{"compound": "Ti2Pt3SSe9", "space_group": "P3m1", "method": "LAK", "remark": "doubtful", "density of states within about 0.4 eV of the Fermi energy [states/eV per atom]": 0.241}
{"compound": "Nb4AlC3 MAX phase", "method": "DFT (r2SCAN)", "density of states within about 0.4 eV of the Fermi energy [states/eV per atom]": 0.288}
{"compound": "NbTi3O8", "space_group": "C2/m", "system": "(001) in-plane biaxial strain of -0.75%", "method": "DFT (PBE)", "remark": "doubtful", "density of states within about 0.4 eV of the Fermi energy [states/eV per atom]": 0.354, "DOS spin polarization near EF [%]": 18.24}
{"compound": "BaFe2Al9", "space_group": "P6/mmm", "method": "BLYP", "remark": "doubtful", "density of states within about 0.4 eV of the Fermi energy [states/eV per atom]": 0.524}
{"compound": "MnFePtCo9", "space_group": "P3m1", "system": "-2% biaxial strain in the (0001) plane", "method": "DFT (PBE)", "density of states within about 0.4 eV of the Fermi energy [states/eV per atom]": 1.286, "DOS spin polarization near EF [%]": -40.85, "max. atomic spin moment ms [Bohr magnetons]": 2.864, "E_strain [meV atom⁻¹]": 12.88, "mean in-plane normal stress in the tension-positive convention [GPa]": -9.031}
{"compound": "Ta4WMo3N8", "space_group": "C2/m", "system": "(010) in-plane biaxial strain of +2.25%", "method": "DFT-LDA", "density of states within about 0.4 eV of the Fermi energy [states/eV per atom]": 0.429}
{"compound": "WMoSe2Te2", "space_group": "P21/m", "system": "+2.25% strain applied along the [100] axis", "method": "DFT-LDA", "density of states within about 0.4 eV of the Fermi energy [states/eV per atom]": 0.350}
{"compound": "HfGeNb2O8", "space_group": "Pmm2", "method": "DFT (r2SCAN)", "density of states within about 0.4 eV of the Fermi energy [states/eV per atom]": 0.417}
{"compound": "V4AlC3 MAX phase", "system": "(0001) in-plane biaxial strain of +3%", "method": "DFT (PBE)", "density of states within about 0.4 eV of the Fermi energy [states/eV per atom]": 0.512, "E_strain [meV atom⁻¹]": 25.73, "mean in-plane normal stress in the tension-positive convention [GPa]": 12.94}
{"compound": "Ti3AlB2", "space_group": "P63/mmc", "system": "cell parameters taken from Ti3AlC2", "method": "optB88-vdW", "density of states within about 0.4 eV of the Fermi energy [states/eV per atom]": 0.670}
{"compound": "Ga2Al4N3Sb3", "space_group": "P3m1", "system": "under 0.5 GPa", "method": "rVV10", "density of states within about 0.4 eV of the Fermi energy [states/eV per atom]": 0.309}
{"compound": "MoMnCdAl9", "space_group": "P-6m2", "method": "LAK", "density of states within about 0.4 eV of the Fermi energy [states/eV per atom]": 0.409, "DOS spin polarization near EF [%]": -15.88, "max. atomic spin moment ms [Bohr magnetons]": 2.898}
{"compound": "MnFe5Ni6", "space_group": "P4/mmm", "method": "DFT (PBE)", "density of states within about 0.4 eV of the Fermi energy [states/eV per atom]": 0.845, "DOS spin polarization near EF [%]": -11.38, "max. atomic spin moment ms [Bohr magnetons]": 2.629}
{"compound": "HfZrV2S8", "space_group": "P2/m", "system": "+4.5% shear, axes [010] and [100]", "method": "PBE+D3(BJ)", "density of states within about 0.4 eV of the Fermi energy [states/eV per atom]": 0.490, "DOS spin polarization near EF [%]": 67.76, "max. atomic spin moment ms [Bohr magnetons]": 1.056, "E_strain [meV atom⁻¹]": 6.521, "shear stress σs [GPa]": 2.480}
{"compound": "MnZn", "space_group": "Pm-3m", "method": "DFT-LDA", "remark": "not the ground state; doubtful", "density of states within about 0.4 eV of the Fermi energy [states/eV per atom]": 0.829}
{"compound": "Al4HfZrC5", "space_group": "R3m", "system": "(0001) biaxial strain, ε∥ = +3%, ε⊥ = 0", "method": "optB88-vdW", "density of states within about 0.4 eV of the Fermi energy [states/eV per atom]": 0.156}
{"compound": "Ge5Si6C5", "space_group": "Cm", "system": "under 8 GPa", "method": "DFT-LDA", "density of states within about 0.4 eV of the Fermi energy [states/eV per atom]": 0.147}
{"compound": "Pt7NiGe2Si6", "space_group": "Pm", "system": "-0.8% strain applied along the [100] axis", "method": "DFT-LDA", "density of states within about 0.4 eV of the Fermi energy [states/eV per atom]": 0.261, "E_strain [meV atom⁻¹]": 0.631, "uniaxial stress (+ tensile, − compressive) [GPa]": -1.733}
{"compound": "Ag2Cu7Sn2In", "space_group": "P3m1", "method": "DFT (PBEsol)", "density of states within about 0.4 eV of the Fermi energy [states/eV per atom]": 0.249}
{"compound": "TaVSe5", "space_group": "P2/m", "method": "MS2", "density of states within about 0.4 eV of the Fermi energy [states/eV per atom]": 0.584, "DOS spin polarization near EF [%]": 34.86, "max. atomic spin moment ms [Bohr magnetons]": 1.361}
{"compound": "ordered Ta0.25Nb0.75S2", "space_group": "P-6m2", "method": "optB88-vdW", "remark": "doubtful", "density of states within about 0.4 eV of the Fermi energy [states/eV per atom]": 0.680}
{"compound": "ordered W0.75Mo0.25Si2", "space_group": "C2/m", "method": "DFT (PBEsol)", "density of states within about 0.4 eV of the Fermi energy [states/eV per atom]": 0.124}
{"compound": "Ti3V2S2Se8", "space_group": "P3m1", "system": "cell parameters taken from Zr3V2S2Se8", "method": "PBE+D3(BJ)", "density of states within about 0.4 eV of the Fermi energy [states/eV per atom]": 0.513, "DOS spin polarization near EF [%]": 47.75, "max. atomic spin moment ms [Bohr magnetons]": 1.216}
{"compound": "Pt3In2", "space_group": "P63/mmc", "system": "-2.25% strain applied along the [0001] axis", "method": "DFT-LDA", "density of states within about 0.4 eV of the Fermi energy [states/eV per atom]": 0.199}